First-principles data

Compound & Symmetry & Method & Mean Bader charge (Ta) [e] & Mean Bader charge (Rh) [e] & Mean Bader charge (N) [e] \\
\hline
cubic Ta4Rh2N & No. 227 & DFT-r2SCAN & 1.21 & -1.49 & -1.88 \\